First-principles data

Crystal  Case  Functional  Remark  Enthalpy at 298 K relative to the separated reactants [kJ/mol]
the reactant complex of the gas-phase reaction CH3C(O)OH + Si(OH)(OSiH3)3 → H2O + Si(OSiH3)3(OC(O)(CH3))  singlet; second reactant: a molecular model of a lone silanol; surface modeled: silica  PBE0-D3(BJ)//ωB97X-D3(BJ)  not checked against measurements  -42.9
complex of NbCl$_4$I with AlClI$_2$ formed when NbCl$_5$ and AlI$_3$ exchange ligands in the gas phase  in the singlet electronic state  PBE0-D3(BJ)//ωB97X-D3(BJ)  not checked against measurements  -95.3
product complex of the gas-phase reaction Si(CH3)3(N(CH3)2) + Si(O)(OSiH3)3 → Si(CH3)3(N(CH2)(CH3)) + Si(OH)(OSiH3)3  doublet; second reactant: a molecular model of a non-bridging oxygen, which is an Si-O radical; surface modeled: silica  PW6B95-D3(BJ)//ωB97X-D3(BJ)  not checked against measurements  -174.6
the reactant complex of the gas-phase abstraction Ga(CH3)3 + CH3 → Ga(CH2)(CH3)2 + CH4  doublet  PW6B95-D3(BJ)//ωB97X-D3(BJ)  not checked against measurements  -18.2
an intermediate of the gas-phase ligand exchange InCl3 + AlH(CH3)2 → InHCl2 + Al(CH3)2Cl  singlet, with both the old and the new bonds  PW6B95-D3(BJ)//ωB97X-D3(BJ)  not checked against measurements  -149.3
intermediate complex in the gas-phase oxidative addition reaction of RhCl(PF3) with SiH4 yielding RhH(SiH3)Cl(PF3)  multiplicity = 3, bonds present: both old and new  PBE0-D3(BJ)//ωB97X-D3(BJ)  not checked against measurements  -69.8
intermediate in the gas-phase oxidative addition of SiH$_2$Cl$_2$ to Ni(CO)$_3$ to give Ni(SiH$_2$Cl)Cl(CO)$_3$  off-path singlet with both the original and the newly formed bonds  PBE0-D3(BJ)//ωB97X-D3(BJ)  not checked against measurements  29.6
product complex for the gas-phase abstraction reaction AlH(CH$_3$)$_2$ + O → Al(CH$_3$)$_2$ + OH  triplet multiplicity  PBE0-D3(BJ)//ωB97X-D3(BJ)  not checked against measurements  -291.9
encounter complex of MoOF$_4$ and Si(NH$_2$)(OSiH$_3$)$_3$ on the gas-phase pathway to Mo(OSi(OSiH$_3$)$_3$)(NH$_2$)F$_4$  singlet; second reactant: a molecular model of an amino group on oxide; surface modeled: silicon oxynitride  PBE0-D3(BJ)//ωB97X-D3(BJ)  not checked against measurements  -49.4
entrance-channel complex of the gas-phase MoOF$_4$ + Si(O)(OSiH$_3$)$_2$ → MoO(OSiF(OSiH$_3$)$_2$)F$_3$ reaction  singlet; second reactant: a molecular model of a silanone, which is an Si=O; surface modeled: silica  r2SCAN-D4//ωB97X-D3(BJ) (ωB97X-V for some structures)  not checked against measurements  -84.1
reactant complex of the gas-phase reaction MoO2Br2 + Si(NH2)4 → MoO2(NHSi(NH2)3)Br + HBr  singlet; second reactant: a molecular model of an amino group; surface modeled: silicon nitride  PW6B95-D3(BJ)//ωB97X-D3(BJ)  not checked against measurements  -106.6
reactant complex of the gas-phase ligand exchange Ru(EtCp)(dmpd) + Al(CH3)3 → Ru(EtCp)(CH3) + Al(dmpd)(CH3)2  singlet; dmpd: 2,4-dimethylpentadienyl  ωB97M-V//ωB97X-D3(BJ)  not checked against measurements  -53.9
intermediate of the gas-phase ligand exchange Co(tmeda)Cl2 + BH3 → CoH(tmeda)Cl + BH2Cl  quartet, with both the old and the new bonds; tmeda: tetramethylethylenediamine  r2SCAN-D4//ωB97X-D3(BJ)  not checked against measurements  -79.8
the reactant complex of the gas-phase protolysis ZrCl4 + HCOOH → Zr(HCOO)Cl3 + HCl  singlet  PBE0-D3(BJ)//ωB97X-D3(BJ)  not checked against measurements  -70.7
intermediate on the gas-phase potential energy surface for Rh(CH$_2$CHCH$_2$)(CO)$_2$ + Si$_2$H$_6$ → Rh(SiH$_3$)(CO)$_2$ + SiH$_3$CH$_2$CHCH$_2$  on the singlet surface, with no reacting bonds present except the existing Rh–C and the new Rh–Si  r2SCAN-D4//ωB97X-D3(BJ)  not checked against measurements  -60.9
reactant complex of the gas-phase abstraction Rh(C2H4)2(acac) + H → Rh(CH3C(O)CHC(CH2)O)(C2H4)2 + H2  doublet; acac: acetylacetonate  ωB97M-V//ωB97X-D3(BJ)  not checked against measurements  -107.8
reactant complex (RC) for the ligand-exchange reaction AlH(CH$_3$)$_2$ + Zn(C$_2$H$_5$)$_2$ → Al(C$_2$H$_5$)(CH$_3$)$_2$ + ZnH(C$_2$H$_5$) in the gas phase  in the singlet electronic state  r2SCAN-D4//ωB97X-D3(BJ)  not checked against measurements  -47.7
entrance-channel complex of the gas-phase TaF$_5$ + HCOOH → Ta(HCOO)F$_4$ + HF protolysis  in the singlet electronic state  PBE0-D3(BJ)//ωB97X-D3(BJ)  not checked against measurements  -105.2
product adduct of the vapor-phase abstraction step IrF$_6$ + SiH$_3$ → IrF$_5$ + SiH$_3$F  triplet multiplicity  PW6B95-D3(BJ)//ωB97X-D3(BJ)  not checked against measurements; strong spin-orbit coupling is left out  -404.3
the reactant complex of the gas-phase reaction MoCl5 + B(OH)(OSiH3)2 → Mo(OB(OSiH3)2)Cl4 + HCl  doublet; second reactant: a molecular model of boron's hydroxyl; surface modeled: silica  PW6B95-D3(BJ)//ωB97X-D3(BJ)  not checked against measurements  -48.0
prereaction complex for the insertion RhCl(CO)$_2$(g) + SiF$_2$(g) → Rh(SiClF$_2$)(CO)$_2$(g)  in the singlet electronic state  PBE0-D3(BJ)//ωB97X-D3(BJ)  not checked against measurements  -157.6
intermediate in the gas-phase oxidative addition of HI to Ni(CO)$_3$ to give NiHI(CO)$_3$  2S+1 = 1, both reactant-side and product-side bonds present  r2SCAN-D4//ωB97X-D3(BJ)  not checked against measurements  -41.7
product complex of the gas-phase reaction CoCp2 + Si(OH)4 → Co(OSi(OH)3)Cp + CpH  doublet; second reactant: a molecular model of a silanol, in a model with no Si-H; surface modeled: silica  r2SCAN-D4//ωB97X-D3(BJ)  not checked against measurements  13.9
entrance-channel complex of the gas-phase NbBr$_5$ + HCOOH → Nb(HCOO)Br$_4$ + HBr protolysis  in the singlet electronic state  r2SCAN-D4//ωB97X-D3(BJ)  not checked against measurements  -71.8